Calculated properties

r²SCAN predicts that Sc2AsO2 (I4/mmm) has a plasma frequency of 4.98 eV, a rms Fermi velocity of 10.7 ×10⁵ m/s, a resistivity times mean free path of 21.2 ×10⁻¹⁶ Ω m², a lowest plasma frequency of 0.44 eV, a highest plasma frequency of 6.09 eV and a resistivity times mean free path along best axis of 14.2 ×10⁻¹⁶ Ω m².
r²SCAN gives hexagonal SmCuIn (P-62m, #189) a plasma frequency of 3.43 eV, a rms Fermi velocity of 4.50 ×10⁵ m/s, a resistivity times mean free path of 19.5 ×10⁻¹⁶ Ω m², a lowest plasma frequency of 2.50 eV, a highest plasma frequency of 4.77 eV and a resistivity times mean free path along best axis of 10.3 ×10⁻¹⁶ Ω m².
r²SCAN gives orthorhombic Nb12Ge3As (Pmmm, #47) a plasma frequency of 3.17 eV, a rms Fermi velocity of 2.14 ×10⁵ m/s, a resistivity times mean free path of 12.3 ×10⁻¹⁶ Ω m², a lowest plasma frequency of 3.11 eV, a highest plasma frequency of 3.20 eV and a resistivity times mean free path along best axis of 12.0 ×10⁻¹⁶ Ω m².
r²SCAN gives monoclinic Ni3PtSi4 (Pm, #6) a plasma frequency of 4.78 eV, a rms Fermi velocity of 6.50 ×10⁵ m/s, a resistivity times mean free path of 14.7 ×10⁻¹⁶ Ω m², a lowest plasma frequency of 3.99 eV, a highest plasma frequency of 5.27 eV and a resistivity times mean free path along best axis of 11.5 ×10⁻¹⁶ Ω m².
r²SCAN gives rhombohedral Ba2Pt3RhO12 (R-3m, #166) a plasma frequency of 1.74 eV, a rms Fermi velocity of 2.45 ×10⁵ m/s, a resistivity times mean free path of 42.7 ×10⁻¹⁶ Ω m², a lowest plasma frequency of 1.65 eV, a highest plasma frequency of 1.78 eV and a resistivity times mean free path along best axis of 41.0 ×10⁻¹⁶ Ω m².
r²SCAN predicts that CuMnVS4 (Imma) has a plasma frequency of 1.29 eV, a rms Fermi velocity of 1.89 ×10⁵ m/s, a resistivity times mean free path of 61.2 ×10⁻¹⁶ Ω m², a lowest plasma frequency of 1.15 eV, a highest plasma frequency of 1.46 eV and a resistivity times mean free path along best axis of 54.0 ×10⁻¹⁶ Ω m².
r²SCAN gives Fe2Ni8Ge (C2/m) a plasma frequency of 4.83 eV, a rms Fermi velocity of 3.79 ×10⁵ m/s, a resistivity times mean free path of 10.7 ×10⁻¹⁶ Ω m², a lowest plasma frequency of 4.54 eV, a highest plasma frequency of 5.20 eV and a resistivity times mean free path along best axis of 8.38 ×10⁻¹⁶ Ω m².
r²SCAN predicts that monoclinic Sr2Pd2Pb (C2/c, #15) has a plasma frequency of 2.67 eV, a rms Fermi velocity of 3.35 ×10⁵ m/s, a resistivity times mean free path of 25.5 ×10⁻¹⁶ Ω m², a lowest plasma frequency of 2.41 eV, a highest plasma frequency of 3.11 eV and a resistivity times mean free path along best axis of 21.6 ×10⁻¹⁶ Ω m².
r²SCAN gives orthorhombic Ni4GaGe3 (Pmc21, #26) a plasma frequency of 4.46 eV, a rms Fermi velocity of 4.93 ×10⁵ m/s, a resistivity times mean free path of 13.5 ×10⁻¹⁶ Ω m², a lowest plasma frequency of 2.85 eV, a highest plasma frequency of 6.01 eV and a resistivity times mean free path along best axis of 8.75 ×10⁻¹⁶ Ω m².
r²SCAN gives rhombohedral Mg2ZrZn9 (R-3m, #166) a plasma frequency of 3.42 eV, a rms Fermi velocity of 4.18 ×10⁵ m/s, a resistivity times mean free path of 19.6 ×10⁻¹⁶ Ω m², a lowest plasma frequency of 2.93 eV, a highest plasma frequency of 3.64 eV and a resistivity times mean free path along best axis of 17.0 ×10⁻¹⁶ Ω m².
r²SCAN gives tetragonal MgIrPd2B (P4/mmm, #123) a plasma frequency of 1.50 eV, a rms Fermi velocity of 3.48 ×10⁵ m/s, a resistivity times mean free path of 88.3 ×10⁻¹⁶ Ω m², a lowest plasma frequency of 1.40 eV, a highest plasma frequency of 1.67 eV and a resistivity times mean free path along best axis of 78.8 ×10⁻¹⁶ Ω m².
r²SCAN gives La3Rh3Ga8 (C2/m) a plasma frequency of 2.71 eV, a rms Fermi velocity of 4.16 ×10⁵ m/s, a resistivity times mean free path of 29.9 ×10⁻¹⁶ Ω m², a lowest plasma frequency of 1.82 eV, a highest plasma frequency of 3.62 eV and a resistivity times mean free path along best axis of 17.2 ×10⁻¹⁶ Ω m².
r²SCAN+rVV10 predicts that trigonal Cs3Ag2PdCl9 (P-3m1, #164) has a plasma frequency of 1.33 eV, a rms Fermi velocity of 3.07 ×10⁵ m/s, a resistivity times mean free path of 88.8 ×10⁻¹⁶ Ω m², a lowest plasma frequency of 1.33 eV, a highest plasma frequency of 1.35 eV and a resistivity times mean free path along best axis of 85.4 ×10⁻¹⁶ Ω m².
r²SCAN gives orthorhombic TiZnSn (Cmmm, #65) a plasma frequency of 3.62 eV, a rms Fermi velocity of 4.19 ×10⁵ m/s, a resistivity times mean free path of 16.9 ×10⁻¹⁶ Ω m², a lowest plasma frequency of 3.22 eV, a highest plasma frequency of 3.83 eV and a resistivity times mean free path along best axis of 15.1 ×10⁻¹⁶ Ω m².
r²SCAN gives orthorhombic Pt3B (P2221, #17) a plasma frequency of 5.61 eV, a rms Fermi velocity of 5.99 ×10⁵ m/s, a resistivity times mean free path of 10.4 ×10⁻¹⁶ Ω m², a lowest plasma frequency of 3.94 eV, a highest plasma frequency of 6.65 eV and a resistivity times mean free path along best axis of 7.75 ×10⁻¹⁶ Ω m².
r²SCAN predicts that tetragonal Cr2NiIr9 (P4/mmm, #123) has a plasma frequency of 6.09 eV, a rms Fermi velocity of 4.89 ×10⁵ m/s, a resistivity times mean free path of 7.12 ×10⁻¹⁶ Ω m², a lowest plasma frequency of 5.08 eV, a highest plasma frequency of 6.54 eV and a resistivity times mean free path along best axis of 6.15 ×10⁻¹⁶ Ω m².
r²SCAN predicts that orthorhombic YZn3 (Pnma, #62) has a plasma frequency of 3.77 eV, a rms Fermi velocity of 4.83 ×10⁵ m/s, a resistivity times mean free path of 17.7 ×10⁻¹⁶ Ω m², a lowest plasma frequency of 3.19 eV, a highest plasma frequency of 4.24 eV and a resistivity times mean free path along best axis of 13.9 ×10⁻¹⁶ Ω m².
r²SCAN gives YSc5As6 (C2/m) a plasma frequency of 2.46 eV, a rms Fermi velocity of 6.97 ×10⁵ m/s, a resistivity times mean free path of 57.7 ×10⁻¹⁶ Ω m², a lowest plasma frequency of 2.45 eV, a highest plasma frequency of 2.48 eV and a resistivity times mean free path along best axis of 56.7 ×10⁻¹⁶ Ω m².
r²SCAN+U+rVV10 gives rhombohedral Cs3Mn2I8 (R-3m, #166) a plasma frequency of 1.11 eV, a rms Fermi velocity of 1.88 ×10⁵ m/s, a resistivity times mean free path of 84.8 ×10⁻¹⁶ Ω m², a lowest plasma frequency of 0.17 eV, a highest plasma frequency of 1.36 eV and a resistivity times mean free path along best axis of 57.3 ×10⁻¹⁶ Ω m².
r²SCAN predicts that tetragonal Ba2Rh4InSb3 (P-4m2, #115) has a plasma frequency of 3.40 eV, a rms Fermi velocity of 3.98 ×10⁵ m/s, a resistivity times mean free path of 18.7 ×10⁻¹⁶ Ω m², a lowest plasma frequency of 2.48 eV, a highest plasma frequency of 3.77 eV and a resistivity times mean free path along best axis of 15.2 ×10⁻¹⁶ Ω m².
r²SCAN predicts that rhombohedral Ti3V3Pd2 (R32, #155) has a plasma frequency of 1.62 eV, a rms Fermi velocity of 1.28 ×10⁵ m/s, a resistivity times mean free path of 26.1 ×10⁻¹⁶ Ω m², a lowest plasma frequency of 1.46 eV, a highest plasma frequency of 1.89 eV and a resistivity times mean free path along best axis of 20.9 ×10⁻¹⁶ Ω m².
r²SCAN+rVV10 gives tetragonal La2NiSb4 (P-4m2, #115) a plasma frequency of 3.40 eV, a rms Fermi velocity of 5.01 ×10⁵ m/s, a resistivity times mean free path of 22.6 ×10⁻¹⁶ Ω m², a lowest plasma frequency of 1.23 eV, a highest plasma frequency of 4.07 eV and a resistivity times mean free path along best axis of 15.9 ×10⁻¹⁶ Ω m².
r²SCAN predicts that monoclinic Sr3Pt2P4 (C2/m, #12) has a plasma frequency of 3.47 eV, a rms Fermi velocity of 4.93 ×10⁵ m/s, a resistivity times mean free path of 23.2 ×10⁻¹⁶ Ω m², a lowest plasma frequency of 1.74 eV, a highest plasma frequency of 4.81 eV and a resistivity times mean free path along best axis of 14.0 ×10⁻¹⁶ Ω m².
r²SCAN predicts that tetragonal Ca5Pt2Ge (I4/mcm, #140) has a plasma frequency of 2.20 eV, a rms Fermi velocity of 2.96 ×10⁵ m/s, a resistivity times mean free path of 33.8 ×10⁻¹⁶ Ω m², a lowest plasma frequency of 1.90 eV, a highest plasma frequency of 2.34 eV and a resistivity times mean free path along best axis of 30.8 ×10⁻¹⁶ Ω m².
r²SCAN predicts that Ca2Ir2Sn (Immm) has a plasma frequency of 3.85 eV, a rms Fermi velocity of 5.47 ×10⁵ m/s, a resistivity times mean free path of 19.6 ×10⁻¹⁶ Ω m², a lowest plasma frequency of 2.93 eV, a highest plasma frequency of 4.46 eV and a resistivity times mean free path along best axis of 16.4 ×10⁻¹⁶ Ω m².
r²SCAN predicts that hexagonal SrAl3 (P63/mmc, #194) has a plasma frequency of 4.92 eV, a rms Fermi velocity of 6.25 ×10⁵ m/s, a resistivity times mean free path of 14.0 ×10⁻¹⁶ Ω m², a lowest plasma frequency of 3.62 eV, a highest plasma frequency of 6.81 eV and a resistivity times mean free path along best axis of 8.12 ×10⁻¹⁶ Ω m².
r²SCAN predicts that tetragonal PtRhO4 (I41md, #109) has a plasma frequency of 2.06 eV, a rms Fermi velocity of 2.12 ×10⁵ m/s, a resistivity times mean free path of 26.3 ×10⁻¹⁶ Ω m², a lowest plasma frequency of 1.97 eV, a highest plasma frequency of 2.22 eV and a resistivity times mean free path along best axis of 20.1 ×10⁻¹⁶ Ω m².
r²SCAN gives orthorhombic BaCu3Zn2 (Cmcm, #63) a plasma frequency of 3.72 eV, a rms Fermi velocity of 4.72 ×10⁵ m/s, a resistivity times mean free path of 18.3 ×10⁻¹⁶ Ω m², a lowest plasma frequency of 2.90 eV, a highest plasma frequency of 4.24 eV and a resistivity times mean free path along best axis of 14.9 ×10⁻¹⁶ Ω m².
r²SCAN gives tetragonal Sr2AgAu3Sn4 (P-4m2, #115) a plasma frequency of 5.09 eV, a rms Fermi velocity of 8.39 ×10⁵ m/s, a resistivity times mean free path of 16.4 ×10⁻¹⁶ Ω m², a lowest plasma frequency of 4.50 eV, a highest plasma frequency of 5.36 eV and a resistivity times mean free path along best axis of 14.4 ×10⁻¹⁶ Ω m².
r²SCAN gives Au6In2Si (R-3m) a plasma frequency of 5.60 eV, a rms Fermi velocity of 8.64 ×10⁵ m/s, a resistivity times mean free path of 14.5 ×10⁻¹⁶ Ω m², a lowest plasma frequency of 5.40 eV, a highest plasma frequency of 5.70 eV and a resistivity times mean free path along best axis of 14.2 ×10⁻¹⁶ Ω m².
r²SCAN+rVV10 predicts that rhombohedral La2IrTe (R3m, #160) has a plasma frequency of 2.69 eV, a rms Fermi velocity of 3.23 ×10⁵ m/s, a resistivity times mean free path of 23.1 ×10⁻¹⁶ Ω m², a lowest plasma frequency of 2.68 eV, a highest plasma frequency of 2.73 eV and a resistivity times mean free path along best axis of 22.7 ×10⁻¹⁶ Ω m².
r²SCAN gives trigonal Ta10Ga6N (P-31m, #162) a plasma frequency of 2.89 eV, a rms Fermi velocity of 4.03 ×10⁵ m/s, a resistivity times mean free path of 26.0 ×10⁻¹⁶ Ω m², a lowest plasma frequency of 1.91 eV, a highest plasma frequency of 4.22 eV and a resistivity times mean free path along best axis of 13.0 ×10⁻¹⁶ Ω m².